DFT (PBEsol) run on Sc2AsO2 (I4/mmm, #139) finished: formation energy = -2.6 eV/atom
SCAN run on TiSn3SSe7 (P3m1, #156) (remark: doubtful: it includes the strain energy of another functional's geometry) finished: formation energy = -0.6 eV/atom
r2SCAN meta-GGA run on ScPt2Zn (P4/mmm, #123) finished: formation energy = -1.0 eV/atom
r2SCAN+rVV10 run on Fe8Ga (I4/mmm, #139) finished: formation energy = 0.0 eV/atom
r2SCAN meta-GGA run on VRu2Zn (P4/mmm) finished: formation energy = -0.3 eV/atom
HSE06 hybrid DFT run on Cu2CdGeSe2Te2 (Fmm2, #42) (remark: doubtful: it includes the strain energy of another functional's geometry) finished: formation energy = -0.4 eV/atom
RPA@r2SCAN run on TaSe2H (R3m, #160) finished: formation energy = -0.8 eV/atom
SevenNet-l3i5 (machine-learned potential) run on In3TePS (P3m1, #156) finished: formation energy = -0.3 eV/atom